First-principles data

According to HSE06 + Boltzmann transport with a constant mean free path, bcc elemental barium (r2SCAN structure) (remark: the same calculation in r2SCAN missed its lab check; the structure isn't fully relaxed) has a weak-field ordinary Hall coefficient at 295 K of 7.76 ×10⁻¹⁰ m³/C.
According to PBE0-D3(BJ)//ωB97X-D3(BJ), the gas-phase dissociative ionization e⁻ + Ta(NtBu)(NEtMe) → Ta(NEtMe) + NtBu⁺ (rearranged) + 2 e⁻ (remark: not checked against measurements) has a reaction threshold energy from thermochemistry at 0 K of 11.75 eV.
According to RPBE//r2SCAN+rVV10, the reaction Ru(dmbd)(CO)3 → Ru(CO)3* + dmbd* (Ru(dmbd)(CO)3 = tricarbonyl(2,3-dimethylbutadiene)ruthenium) on bare Co(0001) (0.84 nm² cell) (remark: not checked against measurements) has a final-state energy with products adsorbed, relative to reactants at infinite separation of 0.20 eV.
At the r2SCAN ΔSCF on r2SCAN+rVV10 geometries level, a surface N atom (bonded to N and 2 Si; 3.0 Å below the adsorbate-free surface's top heavy atom) beside reacted F2 (split into 2 × F (on Si)) on a-Si3N4 with 4.3 NH2/nm² and 4.3 NH/nm² (coverage 0.86 per nm²) (remark: its lab check passed, but had no case like this; one small patch, and a learned potential made the glass; the surface is metastable, as it has a lower form; other products may be lower) shows a N 1s BE (vs. E_vac of the adsorbate-free surface, one-point calibration to experiment) of 401.95 eV, an EB(N 1s) − EB(substrate N 1s) of 0.93 eV, an initial-state term of ΔEB(N 1s) relative to the substrate line of 0.82 eV and a relaxation contribution to the N 1s chemical shift with respect to the substrate peak of 0.11 eV.
According to ωB97M-V//ωB97X-D3(BJ), gaseous Rh(chd)⁻ (triplet, anion of: (1,3-cyclohexadiene)rhodium) (remark: the singlet is spin-contaminated, so the true gap is probably about twice this) has an Eel(S = 0) − Eel(S = 1) of 0.15 eV.
At the rev-vdW-DF2//r2SCAN+rVV10 level, AlMe2Cl adsorbed on bare tetragonal SrTiO3(001), SrO-ended (coverage 0.83 per nm², intact) (remark: not checked against measurements; the real surface's reconstruction is left out) shows an adsorption energy referenced to ½ [Me2AlCl]2 of -2.63 eV.
According to rev-vdW-DF2, the elementary step HCN* → CN* + H* at the Al/Co-terminated (110) surface of CoAl has a d(C–H) at the transition state for the bond being cleaved of 1.41 angstrom, a TS imaginary mode frequency with a frozen slab (absolute value) of 549 cm-1, a total net Bader charge of the adsorbed species in the TS geometry of -1.04 e and a ZPE difference between transition state and initial state of -0.15 eV.
At the r2SCAN+rVV10 level, a shorted capacitor of polar (Pca21) Hf0.5Zr0.5O2 (001) between Ta-ended TaC(111) electrodes (8 cation planes thick, ordered alloy, rock-salt TaC strained to fit the film, abrupt single-domain model, polarization counted from cubic fluorite, at the interface that the polarization points away from) (remark: not checked against measurements) shows a number of contacts per unit area between film O and electrode Ta atoms of 22.7 per nm², a closest O(film)···Ta(electrode) contact of 2.12 angstrom, an average O–Ta contact length (O in the film, Ta in the electrode) of 2.23 angstrom, a number of contacts per unit area between film Zr and electrode Ta atoms of 11.4 per nm², a closest Zr(film)···Ta(electrode) contact of 2.98 angstrom and an average Zr–Ta contact length (Zr in the film, Ta in the electrode) of 3.47 angstrom.
According to r2SCAN+rVV10//rev-vdW-DF2, dissociation of adsorbed SiH3N(CH3)2 into SiH2N(CH3)2* and H* on Si-terminated C54 TiSi2(111) (remark: not checked against measurements) has a ΔE of reaction with adsorbates at infinite separation of -0.47 eV.
At the a collision-limit estimate on PBE0-D3(BJ) level, the gas-phase reaction InMe2(CH2SiMe3) → InMe2 + CH2SiMe3 (remark: not checked against measurements) shows a log10 of the upper-bound first-order rate constant (s⁻¹) in the high-pressure limit at 200 °C of -9.2, a log10 of the upper-bound first-order rate constant (s⁻¹) in the high-pressure limit at 300 °C of -4.1 and a log10 of the upper-bound first-order rate constant (s⁻¹) in the high-pressure limit at 400 °C of -0.5.
At the scalar-relativistic PBE0 level, the P + Kr system (two neutral atoms in free space) (lowest electronic state found, spin-unrestricted) (remark: unlike r2SCAN's) shows a net unpaired electron count at an internuclear distance of 0.9 Å of 1.
At the HSE06 level, Y on Hf's site in HfSiO4 (I41/amd) (in its lowest form at each charge) (remark: the supercell may bias an open shell's anisotropy; not checked against measurements) shows a thermodynamic transition level ε(0/-1) relative to the valence band maximum at a hydrostatic volumetric strain of -1.5% of 0.293 eV, a thermodynamic transition level ε(0/-1) relative to the valence band maximum at a hydrostatic volumetric strain of +1.5% of 0.328 eV, a defect level E(0/-1) − Ev, (001) biaxial strain of -2% of 0.350 eV, a defect level E(0/-1) − Ev, (001) biaxial strain of +2% of 0.271 eV, a Fermi level above EV at which the stable charge state changes between 0 and -1, for the lowest-energy defect orientation at -1% strain under uniaxial stress along [100] of 0.323 eV and a Fermi level above EV at which the stable charge state changes between 0 and -1, for the lowest-energy defect orientation at +1% strain under uniaxial stress along [100] of 0.306 eV.